KSrH₃ (Pm3̄m) / DFT-PBEsol (remark: without LO-TO splitting) / top zone-centre optical mode: 1279 cm⁻¹
Al₂AsSb (R3m) / rVV10 / frequency of the lowest Γ-point optical mode (negative values denote imaginary frequencies): 58.31 cm⁻¹